Crystal; Case; Method; Remark; Maxwellian electron-impact ionization rate coefficient at Te = 2 eV [m³/s]; Maxwellian electron-impact ionization rate coefficient at Te = 3 eV [m³/s]; Maxwellian electron-impact ionization rate coefficient at Te = 5 eV [m³/s]; Maxwellian electron-impact ionization rate coefficient at Te = 10 eV [m³/s]
gaseous Ta(NtBu)F3; name: (tert-butylimido)trifluorotantalum; binary-encounter-Bethe (BEB) theory on Hartree-Fock orbitals with an ωB97M-V threshold; "not checked against measurements; Hartree-Fock's electronic state may differ from DFT's"; 2.9e-16; 2.5e-15; 1.8e-14; 1e-13